Simulation summary

With RPBE on r²SCAN geometries, we obtain for Cr migration by the vacancy mechanism in Ti2AlN (P63/mmc) (on Al's site, paired with a vacancy of Al) (remark: the same calculation in r2SCAN missed its lab check) an E_a for diffusion at constant c_v of 0.81 eV. With r2SCAN meta-GGA, we obtain for Ru diffusion via vacancies in hafnium(IV) carbide (Fm-3m) (substitutional on the Hf site, paired with V_Hf) (remark: this method missed its lab check; a lower path may be missing) an E_a for diffusion at constant c_v of 3.44 eV.